Computed values

amorphous HfO2 with 6.7 × 10¹⁴ F atoms/cm², aniline adsorbed, 1.19 nm² supercell by optB88-vdW//r²SCAN+rVV10 (remark: not checked against measurements; includes a rearrangement of the surface; one patch of a glass that a learned potential made; the slab has a lower form) => non-dissociative adsorption energy (negative if bound) -1.51 eV
low-density amorphous structure of InGaZnO4 at 4.75 grams per cubic centimetre, O atom (bonded to 2 Ga and 1 Zn; 2.40 Å from the defect) at interstitial H (charge +1; as a hydroxyl; nearest metals Ga at 2.5 Å, In at 2.8 Å, In at 2.9 Å, In at 3.0 Å and In at 3.0 Å) by HSE06 on r²SCAN geometries (remark: such values missed their lab check; a learned potential made the glass; includes a lasting rearrangement of the glass) => ¹⁷O quadrupolar coupling constant C_Q 5.45 MHz
amorphous SiO2 bearing 4.1 OH groups per square nanometer, O atom (in CH3O3S; bonded to S, and to Si of the surface) of the adsorbed product of the step OH* + MeSO3H → O3SMe* + H2O, surface concentration Γ = 0.69 nm⁻² by PBEsol ΔSCF on r²SCAN+rVV10 geometries (remark: not checked against measurements; one small patch, and a learned potential made the glass; the surface is metastable, as it has a lower form; the product may have lower forms) => O 1s BE shift (ref. S-bonded O in MeSO3H gas) 0.90 eV
Ru (0001), bare, reaction MoO2Cl2 → MoO2Cl* + Cl* at a full inhibitor layer of acetylacetone (enol) (bound by Hacac → C5H7O2* + ½ H2; 2.5 per nm²), A = 1.57 nm², P = 10 Pa by transition-state theory on optB88-vdW//r²SCAN+rVV10 (remark: not checked against measurements; from a constrained structure, not a true saddle; the top may be a constrained point on the way into the layer; with estimated vibrations) => base-10 logarithm of the unimolecular rate constant from the adsorbed state in s⁻¹ at 400 °C 9.6
Si (silicon), substitutional Cr atom (Cr(Si)), charge 0, spin 1, about Td symmetry, nucleus: Si with 4 Si at 2.35 to 2.36 Å, 3.87 Å from the atom with the most spin, mean of 12 alike by hybrid DFT (HSE06) (remark: may be spin-contaminated; the isotropic part lacks core polarization) => ²⁹Si HFC Axx (principal value of smallest magnitude) -6.28 MHz, intermediate-magnitude principal value of the ²⁹Si hyperfine tensor -7.01 MHz, largest-magnitude principal value of the ²⁹Si hyperfine tensor -7.37 MHz